Simulation summary

crystal, case, method, remark, result
reaction H2* → 2 H* on Si-terminated TaSi2(10-12), -, rev-vdW-DF2, not checked against measurements, "reaction energy relative to isolated adsorbed species, without coadsorbate interactions -0.66 eV"
bare Ru(0001), "reaction HfCp(NMe2)3 → Hf(C5H5)(NMe2)2* + NMe2* (HfCp(NMe2)3 = (cyclopentadienyl)tris(dimethylamido)hafnium) at a full inhibitor layer of pivalic acid (bound by tBuCOOH → C5H9O2* + ½ H2; 3.8 per nm²), 1.57 nm² cell, gas at 10 Pa", transition-state theory on rev-vdW-DF2//r²SCAN+rVV10, "not checked against measurements; from a constrained structure, not a true saddle; the inhibitors move aside, over an unknown barrier; with estimated vibrations", log10(k/s⁻¹) from the adsorbed state at 250 °C -41.5
Si(100)-(2×1):H with one H per dimer atom, "dimethylbis(methylcyclopentadienyl)hafnium adsorbed, slab cell with a surface area of 1.18 nm²", r²SCAN+rVV10, crowded by its periodic images, closest H···H contact between the adsorbed molecule and the surface 2.20 Å
SiBr3Cl adsorbed on Si-terminated ZrSi2(021) (axes c < a < b), -, r²SCAN+rVV10//rev-vdW-DF2, the same calculation in rev-vdW-DF2 missed its lab check, adsorption energy ΔE_ads (exothermic negative) -0.49 eV; ΔEf [HCl(g)/SiH4(g)/HBr(g)/H2(g) reference] -3.66 eV